Simulation summary

Calculations on SrIn (Fdd2) with r2SCAN yield a density of states at the Fermi level of 0.16 per eV per atom. With r2SCAN, we obtain for Ti6NbIn5 (Cmmm, #65) a density of states at the Fermi level of 0.77 per eV per atom. Calculations on NiCu9Au2 (P-1, #2) with r2SCAN yield a density of states at the Fermi level of 0.28 per eV per atom. Calculations on HfNi7 (Fm-3m, #225) with r2SCAN yield a density of states at the Fermi level of 0.93 per eV per atom.